Cu8Ga (I4/mmm), +1% uniaxial strain along [001]
functional: DFT-PBEsol
electronic DOS in a window of about ±0.2 eV centered on the Fermi energy: 0.324 states/eV per atom
energy relative to the unstrained structure: 0.244 meV per atom
applied uniaxial stress (σ > 0 for tension): 0.740 GPa